First-principles data

AlN(11−20) with a Sn(100) overlayer
functional: r²SCAN+rVV10
remark: this method failed its lab check
interface separation energy: 0.98 J/m^2
work of adhesion (limited to the metal's work of cohesion): 0.98 J/m^2
wetting angle θ: 50 °

RhO2 on β-Ga2O3(100)
functional: r²SCAN with HSE06 band edges
remark: this method failed its lab check
electron Schottky barrier: 1.90 eV
hole Schottky barrier: 2.28 eV

film of RuAl(110) on AgInTe2(110)
functional: r²SCAN+rVV10
shortest distance across the interface: 2.55 angstrom
interfacial dipole shift: 0.04 eV

MgF2(100) with an AgMg(110) overlayer
functional: r²SCAN+rVV10 with HSE06 band edges
electron Schottky barrier: 1.95 eV

Al-terminated LiAlO2(101) with an In(101) overlayer
functional: r²SCAN+rVV10
remark: this method failed a lab check: a work of adhesion's change between two substrates
interface separation energy: 0.89 J/m^2
work of adhesion (limited to the metal's work of cohesion): 0.89 J/m^2
wetting angle θ: 44 °

Ta2O5(110) covered by BaO2(001)
functional: r²SCAN+rVV10 with HSE06 band edges
valence band offset Ev(BaO2) − Ev(Ta2O5): 0.44 eV
conduction band offset Ec(BaO2) − Ec(Ta2O5): -0.39 eV

film of MgTe2O5(001) on t-ZrO2(001)
functional: r²SCAN+rVV10
work of separation per unit area: 0.39 J/m^2
shortest distance across the interface: 2.20 angstrom
interfacial dipole shift: -1.72 eV

film of MgAg(111) on Ti5Al2C3(0001)
functional: r²SCAN+rVV10
work of separation per unit area: 2.92 J/m^2
shortest distance across the interface: 2.75 angstrom
work function of MgAg minus that of Ti5Al2C3: -0.90 eV

Ni2Si/c-BN(001)
functional: r²SCAN with HSE06 band edges
remark: this method failed its lab check
electron Schottky barrier: 3.82 eV
hole Schottky barrier: 1.96 eV

film of CoGa(110) on Cr5B3(101)
functional: r²SCAN+rVV10
work of separation per unit area: 4.22 J/m^2
shortest distance across the interface: 1.95 angstrom
work function of CoGa minus that of Cr5B3: 0.15 eV

PbTa on top of a-HfSiO4
functional: DFT-r2SCAN
remark: a learned potential made the glass; this method failed a lab check: effective work function on HfO₂
effective work function of the metal on the dielectric: 4.406 eV

VSi2 on Si(110), with segregated Se
functional: r²SCAN with HSE06 band edges
remark: this method failed its lab check
electron Schottky barrier: 0.33 eV
hole Schottky barrier: 0.79 eV

film of Ni3Si(110) on Nd2O2S(0001)
functional: r²SCAN+rVV10
shortest distance across the interface: 1.89 angstrom
interfacial dipole shift: 1.23 eV

TaMoN on ZnS(001)
functional: DFT-r2SCAN
γ_int: -0.20 J/m^2

NiAl/ZnTe(110)
functional: r²SCAN with HSE06 band edges
remark: this method failed a lab check: a barrier's change between two contacts on one III–V crystal; this method failed a lab check: a barrier's change between two nitrides or other such compounds on Si or Ge
electron Schottky barrier: 1.12 eV
hole Schottky barrier: 0.84 eV

film of NiBr2(0001) on Se(10-10)
functional: r²SCAN+rVV10
work of separation per unit area: 0.22 J/m^2
shortest distance across the interface: 3.55 angstrom
interfacial dipole shift: 0.03 eV